| Formula | Space group | System | Functional | Remark | Result |
|---|---|---|---|---|---|
| α-aluminum(III) oxide | R-3c | Sb at the Al position (Sb_Al), charge +1, spin 1/2, about C3 symmetry, nucleus: O with 3 Al at 1.85 to 1.97 Å and 1 Sb at 2.04 Å, 2.04 Å from the atom with the most spin, mean of 3 alike | r2SCAN on HSE06 geometries | this charge is never the stable one; in a test radical the isotropic part was over 25% off the all-electron value | ¹⁷O isotropic hyperfine coupling constant -125 MHz; anisotropic ¹⁷O hyperfine coupling constant b (A∥ = a + 2b) -27.3 MHz |
| monoclinic hafnium(IV) oxide | P21/c | Ni interstitial (Ni_i), charge +1, spin 1/2, about Ci symmetry, nucleus: O with 1 Ni at 1.99 Å and 3 Hf at 2.11 to 2.16 Å, 1.99 Å from the atom with the most spin, mean of 2 alike | DD-PBE0 on HSE06 geometries | - | ¹⁷O isotropic hyperfine coupling constant -33.6 MHz; anisotropic ¹⁷O hyperfine coupling constant b (A∥ = a + 2b) -7.31 MHz; C_Q(¹⁷O) 2.10 MHz; net spin within the atom's Voronoi cell 0.036 electrons |
| α-quartz silicon(IV) oxide | - | Ag at the Si position (Ag_Si), charge -2, spin 1/2, about C2 symmetry, nucleus: O with 1 Si at 1.55 Å and 1 Ag at 2.19 Å, 2.19 Å from the atom with the most spin, mean of 2 alike | DD-PBE0 on HSE06 geometries | - | ¹⁷O isotropic hyperfine coupling constant -41.9 MHz; anisotropic ¹⁷O hyperfine coupling constant b (A∥ = a + 2b) -11.0 MHz; C_Q(¹⁷O) -3.14 MHz; net spin within the atom's Voronoi cell 0.061 electrons |
| monoclinic indium gallium zinc oxide (InGaZnO4) | P2/m | Fe at the Ga position (Fe_Ga), Ga and Zn ordered in rows, charge +1, spin 2, about Cs symmetry, nucleus: O with 1 Fe at 1.89 Å, 1 Ga at 1.92 Å and 1 Zn at 2.02 Å, 1.89 Å from the atom with the most spin, mean of 2 alike | r2SCAN on HSE06 geometries | in a test radical the isotropic part was over 25% off the all-electron value | ¹⁷O isotropic hyperfine coupling constant -15.9 MHz; anisotropic ¹⁷O hyperfine coupling constant b (A∥ = a + 2b) -1.78 MHz |
| beta-gallium sesquioxide | - | Cu at the Ga position (Cu_Ga), charge -1, spin 1/2, on the Ga site with 6 O at a mean 2.00 Å, about C1 symmetry, nucleus: O with 3 Ga at 1.84 to 2.02 Å and 1 Cu at 2.21 Å, 2.21 Å from the atom with the most spin | HSE06 | - | ¹⁷O isotropic hyperfine coupling constant -11.1 MHz; anisotropic ¹⁷O hyperfine coupling constant b (A∥ = a + 2b) -4.17 MHz; net spin within the atom's Voronoi cell 0.018 electrons; site-projected net spin of s character (PAW sphere) 0.001 electrons; local p-channel spin population (PAW-sphere projection) 0.017 electrons |
| wurtzite zinc monoxide | - | Au at the Zn position (Au_Zn), charge 0, spin 1/2, about Cs symmetry, nucleus: O with 3 Zn at 1.92 Å, 2.53 Å from the atom with the most spin | HSE06 | - | ¹⁷O isotropic hyperfine coupling constant -5.11 MHz; anisotropic ¹⁷O hyperfine coupling constant b (A∥ = a + 2b) -3.79 MHz; C_Q(¹⁷O) 1.96 MHz; asymmetry parameter η 0.02; net spin within the atom's Voronoi cell 0.018 electrons; site-projected net spin of s character (PAW sphere) 0.001 electrons |